The etch step Br2(g) → Br (near the surface, with no covalent bond to it) + Br (on its neighbour Si), with none of the surface's bonds parted, where Br isn't free, but shares its unpaired electron with Br, 2.9 Å away (the first reaction of Br2 near the Si-Si back bond of (*Si)2(*SiBr)SiBr) on Si(100)-(2×1), with one Br on each dimer atom (1.18 nm² cell) was studied in transition-state theory on HSE06-D3(BJ)//r2SCAN+rVV10 (remark: r2SCAN+rVV10 missed its lab check on barriers; a higher saddle may lie on the way; a lower path may exist; a spin crossing wasn't calculated; a structure isn't fully relaxed; another bond may react more easily; the saddle may be that of another motion), where its log10 of the rate of crossing the barrier in s⁻¹ (from the gas at 1 Torr, per free site, 25 °C) equals -22.1, its log10 of the rate of crossing the barrier in s⁻¹ (from the gas at 1 Torr, per free site, 250 °C) equals -11.4, its log10 of the rate of crossing the barrier in s⁻¹ (from the gas at 1 Torr, per free site, 600 °C) equals -5.6, its log10 of the rate constant of crossing the barrier in s⁻¹ (from the adsorbed state, 25 °C) equals -16.1, its log10 of the rate constant of crossing the barrier in s⁻¹ (from the adsorbed state, 250 °C) equals -3.7 and its log10 of the rate constant of crossing the barrier in s⁻¹ (from the adsorbed state, 600 °C) equals 2.8. one Sc atom on a free-standing octahedral (1T) ZrS2 monolayer missing one S atom from its upper face (binding site reached from above, in-plane periodic sheet, 47 atoms per cell excluding the adatom) was studied in HSE06+rVV10 on r2SCAN+rVV10 geometries, where its highest filled level relative to the vacuum (on the atom's side) equals -4.70 eV and its lowest empty level relative to the vacuum (on the atom's side) equals -4.37 eV. An O atom (bonded to 2 In and 1 Ga; 2.87 Å from the defect) at interstitial H (charge -1; as H on metal; nearest metals In at 1.8 Å, Ga at 1.9 Å, Ga at 3.2 Å, In at 3.3 Å and Ga at 3.7 Å) in amorphous indium-gallium oxide (1:2 In:Ga) was studied in HSE06 on r2SCAN geometries (remark: such values missed their lab check; a learned potential made the glass; usually not the lowest form at this charge), where its quadrupole coupling C_Q of ¹⁷O equals 5.45 MHz. Within r2SCAN-D4//PBE0-D3(BJ), the gas-phase reaction Si(NHiPr)(NMe2)3 → Si(NH2)(NMe2)3 + propene (remark: not checked against measurements) is found to have an activation enthalpy at 298 K (one step) of 284.2 kJ/mol. the aqueous cleavage of the B-O bond of [B(OH)2F-OSiH3]⁻ (a cluster model of borosilicate glass) by H3PO4 (dissociative mechanism, 3 additional explicit waters, etchant concentration 1 mol/L) was studied in ωB97M-V/SMD//B3LYP-D4 (remark: this method missed its lab check), where its Gibbs energy of the reactant complex relative to the separated reactants (25 °C) equals -0.2 kJ/mol, its Gibbs energy of the first transition state relative to the separated reactants (B-O breaks and H transfer, 25 °C) equals 32.2 kJ/mol, its Gibbs energy of the intermediate relative to the separated reactants (with the bond broken and nothing in its place, 25 °C) equals 4.2 kJ/mol, its Gibbs energy of the second transition state relative to the separated reactants (B-O forms, 25 °C) equals 25.3 kJ/mol and its Gibbs energy of the product complex relative to the separated reactants (25 °C) equals -1.3 kJ/mol. Within rev-vdW-DF2//PBE0-D3(BJ), the gas-phase reaction Al(N(CH3)2)2Cp → Al(CH3NCH2)Cp + HN(CH3)2 (remark: not checked against measurements) is found to have a reaction enthalpy at 298 K of 231.6 kJ/mol. Within rev-vdW-DF2, Ir(CH2CHCH2)(CH2CHCH) on the silicon-terminated IrSi(011) surface, Miller index referred to axes b < a < c (remark: this method missed its lab check) is found to have a formation energy (against Ir(s), CH4(g) and H2(g)) of 5.10 eV. Within r2SCAN, an O atom (bonded to 1 In, 1 Ga and 2 Zn; 3.40 Å from the defect) at interstitial H (charge -1; as a hydroxyl; nearest metals Zn at 2.5 Å, In at 2.7 Å, Zn at 2.7 Å, Ga at 3.0 Å and Zn at 3.2 Å) in amorphous InGaZnO4 of low density (5.24 g/cm³) (remark: not checked against measurements; a learned potential made the glass; metals trap two of the electrons, and in HSE06 such forms are almost never as stable as charge +1; includes a lasting rearrangement of the glass; without the cell's charged background, about 0.2 eV higher per unit of positive charge; with the core hole its sign may differ) is found to have an initial-state O 1s binding-energy shift (relative to its element's mean in the defect-free film) of 0.73 eV and an initial-state O 1s binding-energy shift (relative to the same atom without the defect) of 0.05 eV. Within r2SCAN+rVV10, Au (single atom) / free-standing pristine hexagonal SiO2 bilayer (at the first-order saddle point of the penetration path) is found to have a deformation energy of the sheet of 0.20 eV. Within ωB97M-V//r2SCAN+rVV10 with a CCSD(T) cluster correction, the etch step (*NH)2(*O)SiF + HF(g) + H2O(g) → (*NH)(*O)SiF2···*NH2 + H2O(g) (HF adding across the Si-N back bond, with H2O as the proton's relay; NH in place of two of the site's O neighbours) on hydroxylated α-cristobalite SiO2(101) surface with a single-silanol density of 4.9 OH/nm² (1.63 nm^2 surface supercell) (remark: not checked against measurements; a better way to the gas may need less) is found to have a desorption energy of the gaseous product of 0.53 eV. Within ωB97X-D3(BJ), gaseous tBuCHO⁺ (doublet, cation of: 2,2-dimethylpropanal) is found to have a highest Hirshfeld spin population on one CH3 group of 0.06, a Hirshfeld spin population on the C atom that bears no H of 0.19, a Hirshfeld spin population on the CH group of 0.21 and a Hirshfeld spin population on the O atom of 0.44. Within rev-vdW-DF2, the band of the rock of CH3 bonded to Si (the highest in wavenumber of 3 such; 3 modes per cell) at the reacting site after the step O-H* + SiMe3(NMe2) → O-SiMe3* + HNMe2 on hydroxyl-terminated monoclinic HfO2(-111) with 2.3 terminal and 2.3 bridged OH per nm² (supercell cross-section 1.3 nm²) (remark: not checked against measurements; the product may have lower forms) is found to have an infrared intensity (per cell, field normal to the surface) of 5.1 km/mol. Within LAK, RhGe4 [P3121, trigonal] (structure optimized with r2SCAN) is found to have a mean Fermi velocity of 3.61 ×10⁵ m/s. the product complex of the vapor-phase ligand redistribution WO2Cl2 + Zn(C2H5)2 → WO2(C2H5)Cl + Zn(C2H5)Cl (total electron spin 0) was studied in r2SCAN-D4//ωB97X-D3(BJ) (remark: not checked against measurements), where its enthalpy at 298 K relative to the separated reactants equals -109.3 kJ/mol. Within CCSD(T)//PBE0-D3(BJ), the gas-phase reaction Co(MeCp)(cod) → Co(MeCp) + cod (cod: 1,5-cyclooctadiene) (remark: not checked against measurements; the program warned about an electronic state) is found to have a bond dissociation enthalpy at 298 K of 353.3 kJ/mol. Within ωB97M-V//ωB97X-D3(BJ), electron-impact ion-pair formation from gas-phase TaCl4(OH) yielding TaCl4⁺ and OH⁻ (remark: not checked against measurements) is found to have a thermochemical threshold energy at 0 K of 9.83 eV. Within HSE06 on r2SCAN geometries, an O atom (bonded to 3 In and 1 Zn; 2.22 Å from the defect) at an O vacancy (charge +2; the missing O was bonded to 3 In; nearest metals In at 2.3 Å, In at 2.5 Å, In at 3.0 Å, In at 3.2 Å and In at 3.5 Å) in amorphous indium gallium zinc oxide with an atomic ratio of In:Ga:Zn = 10:1:1 (remark: such values missed their lab check; a learned potential made the glass) is found to have a quadrupole coupling C_Q of ¹⁷O of 2.78 MHz. An O atom (bonded to C, and to Co of the surface; one of 3 alike) of intact adsorbed Mo(CO)6 on bare Co(0001) (coverage 1.19 per nm²) was studied in RPBE ΔSCF on r2SCAN+rVV10 geometries (remark: not checked against measurements; at best metastable, as a reacted form is lower), where its core-level O 1s binding-energy shift (relative to O bonded to C in gaseous hexacarbonylmolybdenum, after adding the adsorbate-free surface's work function) equals -3.99 eV. The reaction O-H* + HfCp2Cl2 → O-Hf(C5H5)2Cl* + HCl (HfCp2Cl2 = dichlorobis(cyclopentadienyl)hafnium) on Cu2O(100) with 5.6 bridging OH/nm² (model of native copper oxide) (simulation cell cross-section 1.43 nm²) was studied in r2SCAN+rVV10 (remark: this method missed its lab check on barriers), where its activation barrier (from the adsorbed state) equals 0.63 eV and its transition-state energy (relative to the separated reactants) equals -0.64 eV. the reaction Sc(MeCp)* + H* → Sc* + MeCpH* on Al/Sc-terminated Al3Sc(111) (MeCpH: 1-methylcyclopentadiene) was studied in RPBE//rev-vdW-DF2 (remark: only an estimate, as no saddle converged), where its activation barrier from the separately adsorbed reactants equals 3.07 eV. Within PBE0-D3(BJ)//ωB97X-D3(BJ), the gas-phase dissociative electron attachment e⁻ + Hf(tBu)Cl3 → HfCl3⁻ + tBu (remark: not checked against measurements) is found to have a thermochemical threshold energy at 0 K of 1.65 eV. Within scalar-relativistic PBE0, the Co–Nb pair (neutral atoms, isolated) (energies in the center-of-mass system, collision at zero impact parameter, lowest state found) (remark: not checked against measurements) is found to have a distance of closest approach (at 1 eV) of 1.621 Å, a distance of closest approach (at 3 eV) of 1.532 Å, a distance of closest approach (at 10 eV) of 1.387 Å, a distance of closest approach (at 30 eV) of 1.216 Å, a distance of closest approach (at 100 eV) of 0.996 Å and a distance of closest approach (at 300 eV) of 0.796 Å. Within LAK on r2SCAN geometries, a Ga atom (neighbours O at 1.88, 1.88, 1.93 and 1.97 Å; H at 1.69 Å; nearest metal Ga at 2.79 Å; 1.69 Å from the defect) at interstitial H (charge -1; as H on metal; nearest metals Ga at 1.7 Å, Ga at 1.8 Å, Ga at 2.3 Å, Ga at 2.8 Å and In at 3.3 Å) in amorphous In-Ga oxide (In:Ga = 1:5) (remark: such values missed their lab check; a learned potential made the glass; usually not the lowest form at this charge) is found to have a quadrupole coupling C_Q of ⁷¹Ga of 16.6 MHz and a field-gradient asymmetry η of 0.28. Within ωB97M-V//ωB97X-D3(BJ), gaseous TiF2⁻ (doublet, anion of: titanium difluoride) is found to have an electronic energy of the quartet relative to the doublet of 0.40 eV. Within rev-vdW-DF2, Ni(iPr-dad)2 adsorbed on Al/Ni-terminated NiAl(110) (iPr-dad: 1,4-diisopropyl-1,4-diazabutadiene) (remark: this method missed its lab check) is found to have an adsorption energy (negative if bound) of -1.17 eV and a formation energy (against Ni(s), CH4(g), NH3(g) and H2(g)) of 14.58 eV. Within r2SCAN+rVV10 on rescaled PBEsol geometries, the open step edge parallel to [11-2] between (111) terraces of Rh [Fm-3m, cubic] (no reconstruction, monolayer-high) (remark: not checked against measurements; run without spin, though a magnetic state lies lower; not resolved from the numerical error) is found to have a step-step repulsion coefficient A (in an energy per length of A/w² for terraces of width w) of 303 meV Å. the reaction CCCC* → CCC* + C* on Si-terminated tetragonal WSi2(112) was studied in rev-vdW-DF2 (remark: not checked against measurements; the surface itself rearranges), where its reaction energy (each species adsorbed separately) equals 0.29 eV. Within scalar-relativistic r2SCAN, the Ne–Ti pair (neutral atoms, isolated) (most stable electronic state found) is found to have an energy of the next electron configuration found above the lowest (0.125 Å apart) of 0.20 eV, an energy of the next electron configuration found above the lowest (0.15 Å apart) of 0.24 eV, an energy of the next electron configuration found above the lowest (0.2 Å apart) of 0.12 eV, an energy of the next electron configuration found above the lowest (0.45 Å apart) of 0.26 eV, an energy of the next electron configuration found above the lowest (0.6 Å apart) of 0.94 eV and an energy of the next electron configuration found above the lowest (0.7 Å apart) of 0.23 eV. Within LDA, rutile TiO2 with 2 Ti replaced by In and 2 O by Cl in a supercell of 8 formula units (lowest arrangement found, stress-free, space group Imma) (remark: not checked against measurements) is found to have a calculated band gap of 1.94 eV. A defect pair of P on the Si site and an interstitial O atom in 4H-SiC (4H polytype, charge +1, C1 symmetry, local vibrational mode: the 2nd highest of 3 found about its light atoms, mostly of atoms other than the defect's O and P, in a phonon gap) was studied in PBEsol at r2SCAN's lattice (remark: its lab check passed, but had no case like this; the defect has a further local mode, which wasn't calculated), where its harmonic wavenumber equals 704 cm-1. The reaction N-H* + HfCp(NMe2)3 → N-Hf(C5H5)(NMe2)2* + HNMe2 (HfCp(NMe2)3 = (cyclopentadienyl)tris(dimethylamido)hafnium) at a full inhibitor layer of butanal (bound by butanal → C4H8O*; 0.9 per nm²) on a-Si3N4 surface bearing 4.3 NH2 groups and 4.3 NH groups per nm² (simulation cell cross-section 1.16 nm²) was studied in r2SCAN+rVV10 (remark: not checked against measurements; its edge-sharing tetrahedra may be unusually reactive; one patch of a glass that a learned potential made; the slab has a lower form), where its transition-state energy (relative to the separated reactants) equals -0.40 eV, its activation barrier (from the adsorbed state) equals 0.78 eV, its shift of the transition-state energy by the inhibitor (inhibited less uninhibited surface, each at its best site) equals 0.08 eV, its reaction energy (from the separated reactants to the adsorbed products) equals -0.95 eV and its reaction energy (from the separated reactants to the separated products) equals -0.72 eV. Within r2SCAN-D4//ωB97X-D3(BJ), the homogeneous gas-phase protolytic reaction between SiH(CH3)3 and HCOOH producing SiH(CH3)2(OCHO) and CH4 (remark: the same calculation in ωB97M-V missed its lab check on activation energies) is found to have an activation enthalpy at 298 K (from separated reactants, singlet path) of 139.0 kJ/mol.